Within r2SCAN, F-decorated O vacancy near the interface of amorphous HfO2 on amorphous In2O3 (2.0 Å into the amorphous HfO2 from interface 1) (remark: one site in one model; shallow levels aren't counted) is found to have a stable charge across the gap of amorphous In2O3 of 1 e.